Computed values

the reaction HCOOH* + Cl* → HCOO* + HCl* on Cu(111)
functional: r2SCAN+rVV10//rev-vdW-DF2
remark: the same calculation in rev-vdW-DF2 missed its lab check; the top lies below the separated reactants or products
reaction barrier referenced to the separately adsorbed reactants: 0.84 eV

isolated neutral Sb–I atom pair, most stable electronic state found, plus sign indicates excess positive charge on the I side
functional: scalar-relativistic r2SCAN
net electric dipole at a pair distance of 0.8 Å: -0.41 D
net electric dipole at a pair distance of 0.9 Å: 0.33 D
net electric dipole at a pair distance of 1 Å: 1.04 D
net electric dipole at a pair distance of 1.1 Å: 1.47 D
net electric dipole at a pair distance of 1.2 Å: 1.72 D
net electric dipole at a pair distance of 1.3 Å: 1.87 D

diamond-cubic Ge [Fd-3m], interstitial Si
functional: DFT (r2SCAN)
d_NN(Si–Ge) at q = 0: 2.38 Å

cuprous oxide [Pn-3m], Cl-on-O substitution (Cl_O), most favourable atomic arrangement for each defect charge
functional: DFT (r2SCAN)
remark: not checked against measurements
Ω_rel for q = +1 with E_F at the valence-band maximum: 17.1 Å3
relaxation volume for q = +1, E_F at the CBM: 20.0 Å3
rate of change of the formation energy with equibiaxial tensile strain in (001), charge +1, Fermi level at the top of the valence band: -34 meV/%
strain derivative of the defect formation energy under uniaxial tension along [110], charge state +1, Fermi level at the VBM: -7 meV/%

InGaZnO4 (amorphous), Zn atom (neighbours O at 1.91, 1.91, 1.97 and 2.39 Å; nearest metal Ga at 2.84 Å; 2.69 Å from the defect) at an O vacancy (charge +2; the missing O was bonded to 1 In, 1 Ga and 1 Zn; nearest metals In at 2.2 Å, Ga at 2.4 Å, Zn at 2.7 Å, Zn at 2.8 Å and In at 3.2 Å)
functional: r2SCAN ΔSCF
remark: not checked against measurements; a learned potential made the glass; without the cell's charged background, about 0.2 eV higher per unit of positive charge
Zn 2p core-level shift (CLS) from the mean Zn binding energy in the pristine film: 0.73 eV

wurtzite AlN [P63mc], Sn on Al's site, charge +1, no free-carrier scattering, averaged over directions
functional: r2SCAN + T-matrix and Boltzmann transport
remark: this method missed its lab check on dopants that give free carriers; the defect's scattering is probably a little low
lattice thermal conductivity (LTC) with 1 × 10^17 defects/cm^3 at room temperature: 343 W/(m·K)
κ_ph (T = 300 K, n_def = 1 × 10¹⁸ cm⁻³): 329 W/(m·K)
lattice thermal conductivity at room temperature for a defect concentration of 1 × 10¹⁹ cm⁻³: 264 W/(m·K)
phononic thermal conductivity at room temperature with 1 × 10²⁰ defects per cubic centimeter: 137 W/(m·K)
lattice thermal conductivity at room temperature for a defect concentration of 1 × 10²¹ cm⁻³: 41.8 W/(m·K)

clean (0001) surface of ruthenium, reaction Hf(NEtMe)4 → C12H31HfN4* + H* (by C-H scission; Hf(NEtMe)4 = tetrakis(ethylmethylamido)hafnium) at a full inhibitor layer of (dimethylamino)trimethylsilane (bound by SiMe3(NMe2) → SiC5H14N* + ½ H2; 1.9 per nm²), less one molecule per cell,, 10 Pa gas pressure, 1.57 nm² cell
functional: transition-state theory on r2SCAN+rVV10
remark: not checked against measurements; an unconfirmed saddle; the inhibitors move aside, over an unknown barrier; with estimated vibrations
k_B T² d ln k/dT for the reaction from the adsorbed state at 250 °C: 0.44 eV
log10 of the pre-exponential factor for the reaction from the adsorbed state in s⁻¹ at 250 °C: 13.1
base-10 logarithm of the unimolecular rate constant from the adsorbed state in s⁻¹ at 250 °C: 8.8
log10(k_−1/s⁻¹) for the reverse step at 250 °C: 4.5
log10 of the reactive sticking coefficient at 250 °C: 0.0

bare InP(110), reaction Al (adatom) + In (top layer) → Al (top layer) + In (adatom) (incorporation of an adatom), cell area 1.47 nm²
functional: r2SCAN+rVV10
remark: not checked against measurements
incorporation energy (negative if favourable): -1.10 eV

B_Si defect 0.3 Å beneath the Ni/Si-terminated (111) surface of NiSi, b < a < c setting
functional: rev-vdW-DF2
remark: this method missed its lab check on pure metals
energy change on replacing one silicon atom with boron drawn from gaseous BH3 less 3/2 H2, the removed atom going to solid silicon: 0.36 eV
energy change on moving the impurity to this site from an equivalent site 4.9 Å below the surface: 0.10 eV

ZrCl4 adsorption on Si(100)-2×1 with a single Cl on each atom of every dimer, not dissociated, surface concentration 0.85E14 cm-2
functional: r2SCAN+rVV10
remark: not checked against measurements
E_ads (negative for stable adsorption): -0.34 eV

reaction TiCpNCl2* → TiCpNCl* + Cl* on N/Ti-terminated TiN(100)
functional: RPBE//rev-vdW-DF2
remark: this method puts whole depositions too far uphill
energy change of the surface reaction, each species adsorbed on its own: 0.15 eV

N on O's site in amorphous In-Ga-Zn oxide (In:Ga:Zn = 1:1:4), mean over sites
functional: HSE06 (relaxed in HSE06)
remark: a learned potential made the glass; not checked against measurements, and a related check on crystals missed
effective correlation energy U: 0.22 eV

hydroxylated m-HfO2(-111) with 2.3 terminal and 2.3 bridging OH groups per nm², band of the bend of OH bonded to two Hf (the higher in wavenumber of 2 such; 2 modes per cell) at the reacting site before the step O-H* + Hf(OMe)4 → O-Hf(OMe)3* + MeOH, 1.3 nm² surface cell
functional: r2SCAN+rVV10
remark: not checked against measurements
per-cell infrared absorption intensity for light polarized normal to the surface: 2.0 km/mol

perovskite SrHfO3 with 1 Y_Hf and 1 Ta_Hf substitutions in 8 formula units, zero-stress geometry in P-1, lowest-energy atomic arrangement found, axes chosen so that a_pc ≤ b_pc ≤ c_pc
functional: DFT-PBEsol
remark: the same calculation in PBEsol on the r2SCAN+rVV10 structure missed its lab check
ε_∞,aa: 4.44
ε_∞ along b: 4.46
cc component of the high-frequency dielectric tensor ε_∞: 4.47

gas-phase dissociation Me2S → CH3SCH2 + H, parent molecule: dimethyl sulfide
functional: PBE0-D3(BJ)//ωB97X-D3(BJ)
remark: not checked against measurements
bond cleavage energy at 0 K: 3.80 eV

gaseous WO2S, name: dioxosulfidotungsten
functional: ωB97M-V//ωB97X-D3(BJ)
remark: not checked against measurements
IE_v: 9.86 eV
adiabatic ionisation potential (AIP): 9.59 eV
EA_v: 3.44 eV
EA_adiab: 3.75 eV
E(neutral) − E(anion) at the anion's equilibrium geometry: 4.21 eV

alpha-quartz SiO2 [P3221], interstitial Si, net spin 0 μB at charge +2 and 1 μB at charge +1, in a metastable form at charge +1
functional: DFT (r2SCAN)
remark: such energies were too low in their lab check
vertical emission energy for radiative electron capture at charge state +2: 0.91 eV
vertical photoionisation energy for electron release from charge state +1: 3.97 eV
classical (Franck-Condon) emission energy for radiative hole capture at charge +1: 2.63 eV
vertical photoionization energy for hole emission from charge state +2: 5.69 eV

epitaxial Rh strained to the in-plane lattice of Zn(0001)
functional: RPBE
remark: the same calculation in r2SCAN+rVV10 missed its lab check on wetting
energy cost per film atom of growing monolayer 1 from strain-free bulk metal (negative when wetting is favoured): 0.37 eV
ΔE per atom for adding monolayer 2 from unstrained bulk metal: 0.19 eV
ΔE per atom for adding monolayer 3 from unstrained bulk metal: -0.04 eV
surface energy change Δγ at 1 ML, with the film metal referenced to its bulk: 0.96 J m-2
adsorption energy per atom of the first monolayer, free-atom reference (positive = exothermic): 4.62 eV
overlayer-to-subsurface energy difference per atom, E_sub − E_surf, for the first ML capped by one substrate layer: -0.66 eV

gas-phase dissociation HiPr-amd → CH3CHNC(CH3)NHCH(CH3)2 + CH3, parent molecule: N,N'-diisopropylacetamidine
functional: B2GP-PLYP-D3(BJ)//ωB97X-D3(BJ)
remark: not checked against measurements
bond cleavage energy at 0 K: 3.14 eV

one Ga atom on freestanding graphene containing a 55-77 Stone-Wales defect, relaxed adsorption geometry
functional: r2SCAN+rVV10
remark: this method missed its lab check
atom–sheet distance, measured from the sheet's mid-plane: 2.27 Å

amorphous 2:1:1 indium-gallium-zinc oxide, O atom (bonded to 1 In and 2 Ga; 3.88 Å from the defect) at interstitial H (charge +1; as a hydroxyl; nearest metals In at 2.6 Å, In at 2.7 Å, In at 2.7 Å, Zn at 2.8 Å and Ga at 3.2 Å)
functional: LAK on r2SCAN geometries
remark: such values missed their lab check; a learned potential made the glass
¹⁷O QCC (C_Q): 4.81 MHz

bare (001)-oriented monoclinic WO3 surface, ordered monolayer of the carboxylic acid C12H24O2 (R-COOH → RCOO* + H*, R = undecyl, H* on a surface anion)
functional: optB88-vdW on rev-vdW-DF2 geometries
remark: not checked against measurements; a small difference, which magnifies errors; at one density or more, protons moved, so the layer isn't quite the equation's product
grafting energy per additional molecule between grafting densities of 1.84 and 3.69 nm⁻² (negative = favourable): -2.8 eV

wurtzite GaN doped with 16.7% Y on the cation sites, (0001) film, +2% biaxial strain, Ga40Y8N48 SQS cell, homogeneous polarization switching via the h-BN-like structure
functional: DFT (LDA)
P_s along c (ΔP/2): 113.2 μC cm⁻²

interstitial oxygen in amorphous gallium zinc oxide (Ga:Zn = 1:1), at a site where it rests at charge 0 as a peroxide ion, with O bonded to Zn at 2.02 Å, Ga at 2.04 Å, Zn at 2.25 Å, and O bonded to Zn at 1.99 Å, Zn at 2.02 Å, Fermi level at the conduction band minimum, against ½O2
functional: DFT (r2SCAN)
remark: a learned potential made the glass; not checked against measurements, and a related check on crystals missed; one site in one model
charged-state formation energy (q = 0): 0.77 eV
charged-state formation energy (q = -2): -1.67 eV